Computed values

Calculations on gaseous IrOCl (name: chlorooxoiridium) with binary-encounter-Bethe (BEB) theory on G0W0 levels//ωB97X-D3(BJ) (remark: not checked against measurements) yield a total electron ionization (EI) cross-section maximum of 10.4 Å² and an E(σ_max) for electron-impact ionization of 78 eV. Calculations on oxygen-site sulfur (S_O) in magnesia (MgO) (charge +1, spin 1/2, about D2h symmetry, nucleus: Mg with 6 O at 2.07 to 2.18 Å, 4.73 Å from the atom with the most spin, mean of 4 alike) with HSE06 hybrid DFT yield a magnesium-25 quadrupole coupling constant eQV_zz/h of 2.21 MHz, an EFG asymmetry parameter η of 0.65 and a net spin within the atom's Voronoi cell of 0.001 electrons. With RPBE on rescaled r2SCAN geometries, we obtain for a freestanding 0.8 nm (11-20) film of Al3Ni2 [P-3m1, #164] (4-monolayer film, J ∥ [0001], 300 K) (remark: not checked against measurements) a ballistic conductance divided by width (G_b/W) of 6.44 G₀/nm, a Sharvin conductance per unit area of 0.613 ×10¹⁵ S/m², a ratio of ballistic conductance per cross-sectional area to that of the bulk of 1.36 and a (σ/τ)/(σ/τ)_bulk at equal constant τ of 1.17. With harmonic transition-state theory on RPBE//rev-vdW-DF2, we obtain for the reaction Al(C2H5)3* → Al(C2H5)2* + C2H5* on Al-terminated θ-CuAl2(001) precovered with 1.1 iPr-amd per nm² (1.83 nm² cell, iPr-amd: N,N'-diisopropylacetamidinate) (remark: no saddle was found on the path; may be too fast, as any rise to the separated fragments isn't counted) a log₁₀ of the reaction probability per gas-surface collision at 300 °C, without blocking by the layer of -12.8.